Simulation summary

When atomic O adsorbed on amorphous SiO2 with 2.1 OSiMe3 and 2.1 OH per nm² (0.69 adsorbates per nm²) is calculated with ωB97M-V//r2SCAN+rVV10 (remark: not checked against measurements; distant slab atoms move, so it may depend on the cell's size; one small patch, and a learned potential made the glass; the surface is metastable, as it has a lower form; at best metastable, as a reacted form is lower in r2SCAN+rVV10; a bond of the surface opens), the binding energy to the surface (negative if bound) is -1.75 eV and the E$_{ads}$ (vs. ½ O$_{2}$) is 0.92 eV.